Within GGA-PBEsol, Hg₅Se₃Te₂ (100) (Imm2) (8.9 Å thin film) (remark: doubtful: the cells may differ in a second way, such as a distortion that only some of them made, so their differences needn't come from the stated change) is found to have a conduction band minimum below the vacuum level of 4.5 eV.

Within Stillinger-Weber (force field), HgS₃Se₂Zn₄ (100) (Imm2) (7.9 Å thin film) is found to have a surface energy γ of 1.0 J/m².

The (10-10) surface of BaO (P63/mmc) (3.9 Å film) was studied in SevenNet-l3i5 (machine-learned potential), where its surface energy γ equals 0.4 J/m².

BaCrCuTe₃ (010) (P2₁/m) (8.4 Å thin film) was studied in HISS, where its net magnetic moment μ equals 0.5 Bohr magnetons per atom.